formula & symmetry & case & theory & remark & result \\
\hline
Cr4CoGaS8 & F-43m & - & hybrid DFT (HSE06) & - & maximum site-projected spin moment 2.907 Bohr magnetons \\
CrF$_{6}$Tl & R$\bar{3}$, #148 & - & SOGGA11-X & - & maximum site-projected spin moment 2.862 Bohr magnetons \\
Co$_{3}$N & P6$_{3}$22, #182 & - & HSEsol & - & maximum site-projected spin moment 1.466 Bohr magnetons \\
AgCo$_{2}$NaO$_{3}$ & C2/c, #15 & - & PBE+U & - & maximum site-projected spin moment 2.590 Bohr magnetons \\
OsS2Br12 & C2/m & on the lattice of OsSe2Br12 & rVV10 & - & maximum site-projected spin moment 1.199 Bohr magnetons \\
MgO$_{3}$V & Cmcm, #63 & (100) biaxial strain, ε = +0.8% & DFT (r2SCAN) & - & maximum site-projected spin moment 1.029 Bohr magnetons; strain energy per atom 1.329 meV per atom; mean in-plane stress σ$_{∥}$ (positive = tensile) 2.176 GPa \\
Mn$_{2}$Sc & Fd$\bar{3}$m, #227 & - & LDA (VWN) & doubtful & maximum site-projected spin moment 0.000 Bohr magnetons \\
Cl$_{6}$GeMn$_{2}$ & C2/m, #12 & moments alternating up-down-up-down & DFT (LDA) & - & maximum site-projected spin moment 4.380 Bohr magnetons; energy relative to the solution from a ferromagnetic initial guess -15.24 meV per Mn atom \\
F$_{4}$Ir & Fdd2, #43 & at 2.5 GPa & DFT (LDA) & doubtful: the smearing may have much effect on the result & maximum site-projected spin moment 0.684 Bohr magnetons \\
CoGaO$_{6}$Sr & P$\bar{3}$1c, #163 & - & DFT (PBEsol) & - & maximum site-projected spin moment 1.344 Bohr magnetons; energy difference ΔE with respect to the P312 ordered configuration -0.143 meV per atom \\
FeB-type BMn & Pnma, #62 & spin-parallel state & DFT (PBEsol) & - & maximum site-projected spin moment 1.793 Bohr magnetons; D(E) averaged from about 0.4 eV below to about 0.4 eV above E$_{F}$ 0.605 states/eV per atom; spin polarization near E$_{F}$ 27.61 % \\
CoCsO$_{4}$Rb$_{2}$ & I$\bar{4}$m2, #119 & - & PBE0 & - & maximum site-projected spin moment 2.113 Bohr magnetons \\
As$_{10}$Fe$_{4}$O$_{22}$Pb & P$\bar{1}$, #2 & (001) biaxial strain, ε = +1% & DFT (r2SCAN) & not the ground state & maximum site-projected spin moment 4.084 Bohr magnetons \\
CuZrF6 & P-1 & - & DFT (r2SCAN) & - & maximum site-projected spin moment 0.814 Bohr magnetons \\
Mn4Ir3PtSn4 & P-43m & spins up-up-down-down & DFT (r2SCAN) & - & maximum site-projected spin moment 4.006 Bohr magnetons \\
F$_{2}$O$_{6}$P$_{2}$V & P$\bar{3}$, #147 & - & HSE06+D3(BJ) & - & maximum site-projected spin moment 0.984 Bohr magnetons \\
CrO$_{2}$V & R$\bar{3}$m, #166 & up-up-down magnetic order & WC & - & maximum site-projected spin moment 2.352 Bohr magnetons; relative energy (ferromagnetic start = 0) -226.2 meV per Cr atom \\
MgO$_{10}$P$_{2}$V$_{2}$ & C2/m, #12 & uniaxial [010] strain of +1% & hybrid DFT (HSE06) & - & maximum site-projected spin moment 1.045 Bohr magnetons; strain energy per atom 0.855 meV per atom; uniaxial stress σ (positive in tension) 2.597 GPa \\
CsK$_{2}$MnSe$_{4}$ & I$\bar{4}$2m, #121 & 120° spin spiral & DFT (PBEsol) & - & maximum site-projected spin moment 1.888 Bohr magnetons; energy relative to the solution from a ferromagnetic initial guess -4.027 meV per Mn atom \\
FeIO$_{6}$Rb & P312, #149 & at 10 GPa & SCAN & - & maximum site-projected spin moment 1.659 Bohr magnetons \\
BaIrO$_{6}$Si & P312, #149 & under +4.5% shear between [0001] and [11$\bar{2}$0] & hybrid DFT (HSE06) & - & maximum site-projected spin moment 1.582 Bohr magnetons \\
C$_{16}$H$_{28}$CuN$_{2}$O$_{2}$ & C2/c, #15 & (100) biaxial strain, ε = -0.75% & mBEEF & - & maximum site-projected spin moment 0.628 Bohr magnetons \\
CsCrSO$_6$ & P312 & magnetic configuration: parallel & M11 & - & maximum site-projected spin moment 1.179 Bohr magnetons \\
MnO$_{6}$Y$_{2}$Zn & C2/m, #12 & ferromagnetic & optB88-vdW & - & maximum site-projected spin moment 2.593 Bohr magnetons \\